DFT results

Formula; Symmetry; System; Method; Work function [eV]
Ni3ZnAlGe5; Immm; (100) surface, no spin; DFT-PBEsol; 4.62
monoclinic RbBa3O2; P2_1/m, No. 11; (100) surface; DFT-r2SCAN; 2.11
rutile NbO2; P42/mnm; (101) surface; DFT-r2SCAN; 3.91
Ti4SiC3 MAX phase; -; (10-10) surface; DFT-r2SCAN; 4.00
trigonal SbTe2; P-3m1, No. 164; (0001) surface; r²SCAN+rVV10; 5.20
cubic Sr2AlRhO6; Fm-3m, No. 225; (111) surface; DFT-r2SCAN; 4.06
tetragonal Mg2RhIrIn2; P4_2/nnm, No. 134; (110) surface; DFT (LDA); 3.91
monoclinic Fe2CoNi; P2/m, No. 10; (113) surface; DFT-r2SCAN; 4.79
orthorhombic ZrNb2C3; Immm, No. 71; (010) surface; DFT-r2SCAN; 3.41
orthorhombic Mg2TiB6; Pbam, No. 55; (041) surface; DFT-r2SCAN; 4.02
tetragonal Re5Al3; P4/mmm, No. 123; (104) surface; DFT-r2SCAN; 4.87
trigonal NaHf2BO2; P-3m1, No. 164; (0001) surface; DFT-r2SCAN; 2.52